Calculated properties

1. SiGe (P3m1), +0.75% biaxial strain in the (0001) plane: GW (G₀W₀@PBEsol) calculated energy band gap 0.83 eV [lab value: Si0.5Ge0.5 (alloy, amorphous): optical gap = 1.43 eV (film, hydrogenated a-Si,Ge:H, about 50 at.% Ge, magnetron sputtered, Tauc plot)]